Simulation summary

When a neutral Si$_\text{Ta}$ center (10-fold site) in Ta$_{3}$GeSi$_{5}$ [C2] (supercell of 27 atoms) is calculated with rev-vdW-DF2, the density of states within about 0.4 eV of the Fermi level is 0.323 states/eV per atom.
When the (100) facet of RuNiSi$_{4}$ [C2/m] (18.8 Å thick film) is calculated with GGA-PBE, the surface energy is 1.2 J/m².
When the (100) facet of monoclinic cobalt monogermanide (11.4 Å thick film) is calculated with DFT-LDA, the density of states within about 0.2 eV of the Fermi level is 0.749 states/eV per atom.
We ran PET-OMat-S (machine-learned potential) on La4Al3FeO12 [Im-3m] and found that its volume is 11 Å³ per atom.
We ran PBE+D3 on MgGa2SnN4 [Pm] (remark: doubtful: the cell isn't fully relaxed) and found that its mean electron effective mass is 0.12 electron masses.
We ran DFT-LDA on MgInAl$_{2}$Si$_{2}$ [Pmn2$_{1}$] and found that its lattice constant a is 3.972 Å, its lattice constant b is 7.297 Å and its lattice constant c is 7.561 Å.
When a neutral Li$_\text{i}$ center in zinc-blende silicon carbide (supercell of 32 atoms, under silicon-rich conditions) is calculated with GGA-PBEsol (remark: doubtful), the formation energy is 1.9 eV.
When the (010) facet of In$_{3}$AlP$_{4}$ [Cm] (8.3 Å thick film) is calculated with GGA-PBE, the ionization potential is 5.4 eV.
When AlB2N3 [Cmc21] is calculated with GGA-PBEsol, the mean distance from B to its 4 nearest neighbours is 1.587 Å.
When K$_{3}$TaO$_{8}$ [I$\bar{4}$2m] is calculated with GGA-PBE, the computed widest gap near the Fermi level is 2.933 eV and the computed gap between filled and empty levels is 2.933 eV.
We ran GGA-PBEsol on the (001) facet of rock-salt potassium chloride (15.6 Å thick film) and found that its ionization potential is 6.3 eV. In experiments on KCl (Fm-3m), the ionisation energy is 8.72 eV (photoelectric threshold).
We ran GGA-PBEsol on the (100) facet of FeCoB$_{2}$ [Pmn2$_{1}$] (6.0 Å thick film) and found that its net magnetic moment is 0.3 μB per atom.